Calculated properties

* single Ag adatom on the Ir(110) surface: DFT-PBEsol shortest interatomic distance to Ir at the top of the lowest hopping barrier 2.62 Å, saddle-point height over the outermost atom of the clean surface, lowest-energy hopping path 1.74 Å, net Bader charge at the saddle point of the lowest-energy hopping path 0.16 e, absolute value of the Hirshfeld-projected spin moment on the adatom, easiest-hop TS 0.00 μB